Within r²SCAN with semicore states, an O atom (bonded to 1 In, 1 Ga and 1 Zn at 1.80 to 2.16 Å) in a-InGaZnO₄ cooled at a rate of 3 × 10¹² K/s (quenched structure 1, no defects) (remark: such values missed their lab check; a learned potential made the glass) is found to have a ¹⁷O NMR quadrupolar coupling parameter C_Q of 4.69 MHz.